First-principles data

## Zr6C2N in P-31m, no. 162
LDA results
V/N: 16 Å^3/atom

## In2Cu2BiSb in P-4m2, no. 115, under 4 GPa pressure
r2SCAN results
V/N: 22 Å^3/atom

## Hf2V3Rh in R-3m, no. 166, (0001) plane strained biaxially by +0.5%
r2SCAN+SOC results
V/N: 16 Å^3/atom

## SrLaVO4 in Fmm2, no. 42
PBEsol results
remark: doubtful: it relaxed to a cell whose proportions differ from the given one's by over 8%
V/N: 13 Å^3/atom

## V2SSe3 in Pmn21, no. 31, (001) plane strained biaxially by -1.5%
rev-vdW-DF2 results
V/N: 19 Å^3/atom

## Cd3Hg2S3Te2 in I-4m2, -1.2% uniaxial strain along [001]
r2SCAN results
V/N: 29 Å^3/atom

## Mo4AgGeC2 in P-6m2, no. 187
r2SCAN results
V/N: 14 Å^3/atom

## KSeO4 in P-1, no. 2
optB88-vdW results
remark: doubtful: it relaxed to a cell whose proportions differ from the given one's by over 8%
V/N: 16 Å^3/atom